DFT results

* the reaction cyclo[C(CC)CHCH(O)CHCHCH]* + O* → cyclo[C(CC)CCH(O)CHCHCH]* + OH* on Mo(111): harmonic transition-state theory on optB88-vdW//rev-vdW-DF2 (remark: the same calculation in rev-vdW-DF2 missed its lab check on barriers) log10(k<sub>f</sub>/s⁻¹) at 200 °C, per site at unit coverages -2.4, log10(k<sub>f</sub>/s⁻¹) at 300 °C, per site at unit coverages 0.3, log10(k<sub>f</sub>/s⁻¹) at 400 °C, per site at unit coverages 2.2, log10 of the backward rate constant in site⁻¹ s⁻¹ at 300 °C and unit coverages 2.7
* bond scission of adsorbed CHCOH that gives CCOH* and H* on ruthenium (10-11): harmonic transition-state theory on RPBE//rev-vdW-DF2 log10 of the forward rate constant in s⁻¹ at 200 °C 7.0, log10 of the forward rate constant in s⁻¹ at 300 °C 8.2, log10 of the forward rate constant in s⁻¹ at 400 °C 8.9, log10 of the backward rate constant in site⁻¹ s⁻¹ at 300 °C and unit coverages 6.0, common logarithm of the reaction probability per molecule striking the surface from the gas at 300 °C 0.0
* reaction Al(EtCp)Cl* → Al(EtCp)* + Cl* on Al/Ni-terminated NiAl(110): harmonic transition-state theory on optB88-vdW//rev-vdW-DF2 (remark: the same calculation in rev-vdW-DF2 missed its lab check on barriers) log10 of the forward rate constant in s⁻¹ at 200 °C 10.6, log10 of the forward rate constant in s⁻¹ at 300 °C 10.9, log10 of the forward rate constant in s⁻¹ at 400 °C 11.1, log10 of the backward rate constant in site⁻¹ s⁻¹ at 300 °C and unit coverages 12.3
* the reaction SiH3N(C(CH3)(NCH(CH3)2))(CH(CH3)2)* → SiH2N(C(CH3)(NCH(CH3)2))(CH(CH3)2)* + H* on Si-terminated NiSi2(111): harmonic transition-state theory on rev-vdW-DF2 (remark: this method missed its lab check on barriers) log10 of the forward rate constant in s⁻¹ at 200 °C 3.3, log10 of the forward rate constant in s⁻¹ at 300 °C 4.5, log10 of the forward rate constant in s⁻¹ at 400 °C 5.4, log10 of the backward rate constant in site⁻¹ s⁻¹ at 300 °C and unit coverages -3.4, common logarithm of the reaction probability per molecule striking the surface from the gas at 300 °C -8.5